compound  system  functional  remark  energy penalty for substitutional occupancy by Mg relative to its most stable state there [eV]  ΔE(Mg_Cu–V_Cu) vs. the lowest-energy Mg configuration there [eV]
Mg diffusion along the coincidence interface of Cu(111) with β-Si3N4(0001)  matched at 9:1 surface cells, rotated by 0°, Si3N4 strained by -0.3% and -0.3%  GGA-PBEsol  the same calculation in r2SCAN missed its lab check; an idealized interface  0.00  0.27